formula & space group & case & functional & remark & result \\
\hline
non-crystalline In-Zn oxide of metal composition In:Zn = 1:3 & - & In atom (bonded to 6 O; 3.21 Å from the defect) at an O vacancy with one H 2.4 Å away (charge -1; as H on metal; the missing O was bonded to 1 In and 3 Zn; the metals nearest to the vacant site are In at 1.7 Å, Zn at 1.8 Å, Zn at 2.0 Å, Zn at 2.3 Å and In at 3.3 Å) & r²SCAN & such values missed their lab check, which had only other elements; a learned potential made the glass; it may ionize in a larger cell; metals trap two of the electrons, and in HSE06 such forms are almost never as stable as charge +1 & quadrupole coupling constant C_Q of ¹¹⁵In -194 MHz; quadrupole asymmetry parameter η 0.86 \\
intermediate state in Hf-O bond cleavage by F⁻(aq) in HfO₂ modeled as the cluster Hf(OH)F₂-OHf(OH)₃ & - & 3 further explicit waters, etchant at 1 mol/L, a path on which the metal first binds the new group; at this point: with the bond whole and a new group other than water on the metal & B3LYP-D4/C-PCM & - & distance between the central Hf and the leaving O 2.187 angstrom \\
amorphous In-Ga oxide (In:Ga = 1:1) & - & O atom (neighbours Ga at 1.83 Å (which has 4 O), Ga at 1.92 Å (4 O), Ga at 1.96 Å (3 O); 3.3 Å from the defect) at an O vacancy (charge 0; the missing O was bonded to 3 In and 1 Ga; nearest metals Ga at 1.6 Å, In at 2.1 Å, In at 2.6 Å, In at 2.6 Å and Ga at 3.6 Å) & r²SCAN & such values missed their lab check; a learned potential made the glass & nuclear quadrupole coupling constant C_Q of ¹⁷O 6.85 MHz; quadrupole asymmetry parameter η 0.19 \\
polar orthorhombic (Pca21) Hf₀.₅Zr₀.₅O₂ & - & (011) film at +2% biaxial strain, one quasi-random Hf16Zr16O64 cell, lowest unconstrained path found for polarization reversal in 32 formula units & r2SCAN+rVV10 & not checked against measurements & polarization switching barrier 23.2 meV per formula unit \\
F-covered α-cristobalite SiO₂(101) (4.9 F atoms/nm²) & - & one impact of a neutral 50 eV Ar atom, incident along the normal, on a line that passes 0.67 Å from F 0.9 Å above the top and 1.21 Å from Si 0.6 Å below the top, slab at 0 K, at the moment of the greatest force on the projectile & RPBE on r2SCAN geometries & not checked against measurements; one trajectory, not a mean & potential energy V (zero for the slab at rest with the projectile far away) 16.46 eV \\
amorphous InGaZnO₄ with 6.9 OH groups/nm² & - & surface O atom (bonded to H and Ga, and to Hf of the adsorbate; donating an H bond to O; 1.4 Å below the adsorbate-free surface's top heavy atom) beside the adsorbed product of the step O-Hf(NMe2)3* + H2O → O-Hf(NMe2)2(OH)* + HNMe2 (earlier: Hf(NMe2)4 binds at O-H and loses NMe2 as HNMe2), coverage 0.86 per nm² & HSE06 ΔSCF on r2SCAN+rVV10 geometries & its lab check passed, but had no case like this; one small patch, and a learned potential made the glass; the surface is metastable, as it has a lower form; the product may have lower forms & O 1s core-level binding energy (CLBE, from the surface's pre-adsorption vacuum level, aligned to one measured peak) 536.06 eV; ΔE_B(O 1s) relative to the substrate line 1.53 eV \\
Y₂O₃ (bixbyite), (111) surface, no adsorbates & - & reaction YCl3* + THF(g) → YCl3(THF)* at a top Y atom (originally bonded to 5 O), 1.94 nm² cell & RPBE//r2SCAN+rVV10 & not checked against measurements; a state may be metastable & ligand uptake energy (negative = exothermic) 0.01 eV \\
CaMgSi₂O₆ glass & - & reaction Ca-O + NH3 → Ca-NH2 + H-O of one molecule with one Ca-O bond, at one 2.36 Å bond picked as typical, with the attacked Ca bonded to 6 O, and the leaving O to 1 Si, 1 Mg and 1 Ca at angles of 104° and 129° to the bond & transition-state theory on r2SCAN+rVV10 & not checked against measurements; a learned potential made the glass; other bonds change too; the search is unsure in glasses with a metal; the attacked bond doesn't fully break; no tunnelling or back reaction & log10 per-bond rate (s⁻¹, equilibrated with 1 bar of gas, 400 °C) -10.3; log10 per-bond rate (s⁻¹, equilibrated with 1 bar of gas, 900 °C) -3.9 \\
HZO & Pc & strontium-carbon pair (Sr_Hf–C_O), polar orthorhombic phase, Hf and Zr in alternate (001) planes, charge +1, spin 1/2, on the O site with 2 Hf and 2 Zr at a mean 2.19 Å, about C1 symmetry, nucleus: Zr with 7 O at 2.01 to 2.31 Å, 3.26 Å from the atom with the most spin & DD-PBE0 on HSE06 geometries & this charge is never the stable one & quadrupolar coupling constant of ⁹¹Zr -42.1 MHz; atomic spin population (Voronoi partitioning) 0.012 electrons \\
HI adsorbed on a Rh(111) slab already carrying 2.5 Me-amd per nm² & - & 1.57 nm² cell, Me-amd: N,N'-dimethylacetamidinate & rev-vdW-DF2 & this method missed its lab check on clean surfaces & adsorption energy (negative values indicate binding) -0.76 eV \\
O segregated at the Σ5 (310)[001] symmetric tilt grain boundary in fcc Au & - & substituting on the most compressed Au site, one solute atom per 0.54 nm² & r²SCAN & this method missed its lab check; may depend strongly on the coverage; the solute relaxes over 1 Å off that site & solute segregation energy, referenced to an interstitial site in bulk Au (negative values favour segregation) -0.24 eV \\
periclase (magnesium oxide) & - & native oxygen interstitial, net spin 1 μB at charge +1 and 0 μB at charge 0 & HISS & the carrier changes its orbital on the way; such barriers missed their lab check, and real ones can be far lower & activation barrier for capture of a hole at charge 0, Marcus model 0.06 eV \\
gas-phase abstraction Cu(P(CH3)3)(acac) + Cl → Cu(P(CH2)(CH3)2)(acac) + HCl & - & acac: acetylacetonate & ωB97M-V//ωB97X-D3(BJ) & this method missed its lab check on activation energies; the saddle lies below the separated products & H(TS) − H(separated reactants) at 298 K on the doublet (S = 1/2) surface -25.7 kJ/mol \\
GaN (P63mc) at a doping level of 1.2×10²¹ cm⁻³ (2.78% substitution of Ga by Al) & - & periodic array of neutral dopants, at the undoped r2SCAN lattice, no spin-orbit coupling & LAK on r2SCAN geometries & not checked against measurements & ΔE_V on doping (host-core aligned) -0.020 eV; spectral weight retained by the valence band edge 99 %; percentage contribution of aluminum to the valence band maximum (VBM) 0.2 %; host-core-aligned shift of the conduction band minimum (CBM) with doping 0.026 eV; remaining spectral weight at the bottom of the conduction band 100 %; Al character of the CBM 0.5 % \\
clean Nb(110) surface after uptake of 4.3 Br atoms/nm² & - & reaction Br(g) → Br(surface), 0.92 nm² cell & rev-vdW-DF2//r2SCAN+rVV10 & r2SCAN+rVV10 missed its lab check & mean energy of reaction for building up this coverage from zero -4.40 eV \\
AbBcA BaCcB → AbBcA CbAaC slide of an α-In₂Se₃-type In₂S₃ bilayer, upper layer fourfold side up, lower fourfold side down & - & at +2% biaxial strain, sites lettered from the bottom, anions in capitals & DFT-LDA & not checked against measurements & strained lattice constant a (fixed at the isolated layer's value at this strain) 3.901 angstrom; change in the vacuum-to-vacuum electric potential difference, top minus bottom -20.4 mV; magnitude of ΔP_2D/2 on switching (out-of-plane dipole per unit area) 0.090 pC/m; peak interlayer shear stress τ_max 462 MPa; monolayer 2D elastic constant C11 74.3 N/m; monolayer 2D elastic constant C12 27.4 N/m \\
the second transition state in the aqueous cleavage of the Ti-O bond of Ti(OH)3-OTi(OH)3 (a cluster model of TiO2) by F⁻ & - & 6 further explicit waters, etchant at 1 mol/L, a path on which the metal first binds the new group; at this point: Ti-O breaks & ωB97M-V/SMD//B3LYP-D4 & - & Wiberg bond order (WBO) of the titanium–oxygen bond to the leaving group 0.10; IAO partial charge of the central Ti 1.48 e; IAO atomic charge on the departing O atom -0.69 e \\
the second intermediate in the aqueous cleavage of the Ge-Ge bond of Ge(OH)-Ge at a corner of a ten-atom cage cut from germanium and capped with H, as on a (111) face (a cluster model of germanium) by HF & - & 3 further explicit waters, etchant at 1 mol/L, associative path; at this point: with the bond broken and a new group on the center & B3LYP-D4/C-PCM & - & interatomic distance r(Ge-Ge) for the bond to the departing group 3.760 angstrom; new Ge–F bond length 1.876 angstrom; new bond–leaving group bond angle 168 deg \\
a-HfO₂ with each replaced O exchanged for 2 Cl, 2.5 per nm², starting from the bare surface & - & recoil ejection of HfCl4 from the surface, kick along the outward normal to the group HfCl4 as a whole with ligands that it shared with its neighbours, which has 2 Hf-O and 4 Cl-Hf bonds to the surface and whose Hf lies 2.38 Å below the highest atom, 1.19 nm² cell at 0 K, one trajectory after a recoil of 12.88 eV & r2SCAN molecular dynamics & may be off, as the trajectory didn't conserve energy well; a learned potential made the glass & net rise of the HfCl₄ over the first 20.04 fs 0.54 angstrom; net rise of the HfCl₄ over the first 41.04 fs 1.01 angstrom; net rise of the HfCl₄ over the first 71.04 fs 1.54 angstrom; net rise of the HfCl₄ over the first 107.04 fs 2.02 angstrom; net rise of the HfCl₄ over the first 155.04 fs 2.52 angstrom; net rise of the HfCl₄ over the first 215.04 fs 3.00 angstrom \\
short-circuited Rh/PbTiO₃/Rh heterostructure (tetragonal P4mm film, all layers (001)-oriented) & - & 16 cation planes thick, ending in TiO2 below and PbO above, fcc Rh strained to fit the film, abrupt single-domain model, polarized away from the top interface & r2SCAN+rVV10 & not checked against measurements; carriers spilled into the film in r2SCAN+rVV10, so barriers and fields reflect a pinned band edge, not the interface & internal electric field along the film normal (positive along the polarization) -4.4 MV/cm \\
one fluorine atom introduced into the amorphous Ti₄₇N₃₃O₂₀ structure & - & mean over cells & r2SCAN on a learned potential's geometries & a learned potential made the glass; too high, as those sites weren't relaxed in DFT & median relative energy of the remaining sites above the ground-state site 2.36 eV \\
aqueous cleavage of the Si-O bond of Si(OH)3-OAs(OH)2 (a cluster model of arsenic-doped oxide) by OH⁻ with N(CH3)4⁺ & - & 3 further explicit waters, etchant at 1 mol/L, its parts already together, associative path & B3LYP-D4/C-PCM & this method missed its lab check & Gibbs free energy rise ΔG (25 °C, between the two barrier-defining points of ωB97M-V) 68.1 kJ/mol \\
zinc-blende GaAs & F-43m & Ga on As's site next to interstitial Li, charge 0, Cs but nearly C3v symmetry, local vibrational mode: the highest of 4, mainly a stretch of Ga-Li & PBEsol at r2SCAN's lattice & - & harmonic frequency calculated in the 64-atom host supercell with one k-point 396 cm^-1 \\
interface-adjacent O interstitial in the Al₂O₃/Al₀.₂₅Ga₀.₇₅N(0001) heterostructure & - & 0.5 Å into the Al0.25Ga0.75N from interface 1, the Ga face, (0001), of Al0.25Ga0.75N against Al2O3, bonded to 1 Al + 3 Ga at charge +2, bonded to 1 Al + 2 Ga at charge -2, Fermi level at the VBM of Al0.25Ga0.75N, against O2 molecules & HSE & one site in one model; includes a wider rearrangement of the stack; the defect moves or rebonds away from this site; not checked against measurements & formation energy of the +2 charge state -1.50 eV; formation energy of the +1 charge state -0.61 eV \\
amorphous HfO2 on amorphous InGaZnO4 & - & O atom (bonded to 1 O at 1.46 Å and 2 Hf at 2.25 to 2.29 Å; bonded to the added O; 1.9 Å into the amorphous HfO2 from the interface) at interstitial O (charge 0; 0.5 Å into the amorphous HfO2 from the interface) in a stack & HSE06 ΔSCF & atoms' shifts narrowly missed their lab check; one small model of the interface & O 1s binding energy shift with respect to the same atom without the defect 2.55 eV \\
bare Cu(111) & - & Cl atom (bonded to W) of intact adsorbed WCl5, coverage 1.14 per nm² & PBEsol ΔSCF on r2SCAN+rVV10 geometries & not checked against measurements; may be in another magnetic state; a charge-transfer final state, so the main line may lie higher & ΔBE(Cl 2p3/2) vs. Cl bonded to H in HCl(g) (adsorbate-free surface work function Φ added) -4.90 eV \\
ruthenium monosilicide & Pm3̄m & vacancy-assisted zinc migration, on Si's site, paired with a vacancy of Si & PBEsol on r2SCAN geometries & the same calculation in r2SCAN missed its lab check; may not be converged with the cell's size & extrinsic diffusion activation energy (fixed vacancy concentration) 2.21 eV \\
bare monoclinic ZrO2(001) & - & ordered monolayer of the thiol C4H10S (R-SH → RS* + H*, R = butyl, H* on a surface anion), 3.73 molecules per nm², 1 per cell & optB88-vdW on rev-vdW-DF2 geometries & not checked against measurements; the surface may rebuild to a lower form & SAM formation energy per molecule vs the unfunctionalized surface and gas-phase precursor (negative if exothermic) -1.79 eV \\
non-crystalline Ga-Zn oxide of metal composition Ga:Zn = 1:1 & - & O atom (bonded to 1 Ga and 3 Zn; 3.26 Å from the defect) at an O vacancy holding two H (charge 0; as two H on metals; the missing O was bonded to 2 Ga and 1 Zn; nearest metals Ga at 1.7 Å, Ga at 2.0 Å, Zn at 2.4 Å, Zn at 3.0 Å and Zn at 3.3 Å) & LAK on r2SCAN geometries & such values missed their lab check; a learned potential made the glass & nuclear quadrupole coupling constant C_Q of ¹⁷O -2.63 MHz \\
clean Ir(100) surface after uptake of 13.6 Cl atoms/nm² & - & 1.18 nm² cell & r2SCAN+rVV10 & a rebuilt layer, which a real surface needn't reach & mean Bader charge before modification of surface Ir bonded to 1 Cl of the added atoms -0.06 e; mean Bader charge of surface Ir bonded to 1 added Cl, after modification 0.18 e; mean Ir–Ir back-bond length before modification, for back bonds that stay intact, surface Ir bonded to 1 of the added Cl 2.670 angstrom; mean bond distance from surface Ir carrying 1 added Cl to its back-bonded Ir neighbours, intact bonds, after modification 2.676 angstrom \\
Mg_6 on bare Ge(100)-p(2×2) featuring buckled surface dimers, no passivation & - & lowest heaped or upright form & r2SCAN+rVV10 & may include a change of the surface itself; an atom lies within the surface & min. d(Mg–Mg), intracluster 2.85 angstrom; distance to the nearest surface Ge atom 2.60 angstrom; sum of the Hirshfeld spin moments of the cluster atoms 0.0 μB; cluster adhesion energy referenced to the unrelaxed gas-phase cluster in its supported shape (positive means bound) 9.92 eV \\
amorphous 4:1:1 indium-gallium-zinc oxide & - & O atom (bonded to 4 In at 2.14 to 2.28 Å), defect-free, quenched sample 7 & HSE06 on r2SCAN geometries & such values missed their lab check; a learned potential made the glass & nuclear quadrupole coupling constant C_Q of ¹⁷O -2.40 MHz \\